{"formula": "ZrTi2Co6Ge3", "sg": "No. 71", "xc": "PBEsol", "compression modulus [GPa]": 200}
{"formula": "orthorhombic perovskite BaTiO3", "case": "shear strain of +2.25% between the [100] and [001] directions", "xc": "HSE06", "computed min. direct gap [eV]": 4.312, "lab value": "unstrained BaTiO3 (tetragonal, P4mm): smallest direct gap = 3.05 eV (single crystal, 298 K, from k^2 extrapolation, optical absorption edge)"}
{"formula": "CaPtAl2", "sg": "No. 160", "case": "at the lattice parameters of BaPtAl2", "xc": "r2SCAN", "average nearest-neighbor distance ⟨d_NN⟩ [Å]": 2.735, "Ca-site bond length averaged over the 11 nearest neighbours [Å]": 3.617}
{"formula": "ScRu6P4", "sg": "No. 187", "xc": "r2SCAN", "computed bandgap [eV]": 0.00}
{"formula": "AlAs", "xc": "r2SCAN", "lattice constant a [Å]": 5.677, "D_calc [g/cc]": 3.700, "average nearest-neighbor distance ⟨d_NN⟩ [Å]": 2.458, "shortest interatomic distance involving Al [Å]": 2.458, "lab value": "a = 5.661 Å (zincblende, 298 K), density = 3.76 g/cm³ (zincblende)"}
{"formula": "Nb4TaC2N3", "sg": "No. 187", "xc": "r2SCAN", "formation energy from the elements [eV atom⁻¹]": -0.93}
{"formula": "ZnPbHg2SeTe3", "sg": "No. 25", "xc": "HSE06", "computed bandgap [eV]": 0.48}
{"formula": "BaCuAgVS4", "sg": "No. 5", "xc": "HSE06", "highest spin moment of any atom [μ_B]": 1.000}
{"formula": "In3Al2PSb4", "sg": "R3m", "case": "+3% biaxial strain in the (0001) plane, other dimensions held", "xc": "r2SCAN", "E(ε) − E(0) [meV/atom]": 20.15, "average of the two in-plane principal stresses (tension taken as positive) [GPa]": 3.252}
{"formula": "CrCu3Te3Se", "sg": "No. 160", "xc": "r2SCAN", "formation energy from the elements [eV atom⁻¹]": -0.21}
{"formula": "MgCdZnTe3", "sg": "No. 186", "xc": "PBEsol", "mean atomic volume [Å³ per atom]": 31.8}
{"formula": "TlInSeCl6", "sg": "No. 82", "case": "-2.4% uniaxial deformation along [001]", "xc": "LDA", "E(ε) − E(0) [meV/atom]": 1.045, "σ (uniaxial, tension positive) [GPa]": -0.559}